Calculated properties

antipolar orthorhombic (Pbca) HfO2 with Lu on 6.25% of the cation sites and compensating vacancies on 1.56% of the O sites, clamped to the polar phase's (111) plane at +2% biaxial strain, in its own lowest orientation, one quasi-random Hf30Lu2O63 cell; r2SCAN+rVV10; ECN(Lu) 6.4; mean bond distance of Lu to its bonded neighbours 2.234 Å; ECN(Hf) 6.7; mean bond distance of Hf to its bonded neighbours 2.144 Å; ECN(O) 3.4; mean bond distance of O to its bonded neighbours 2.147 Å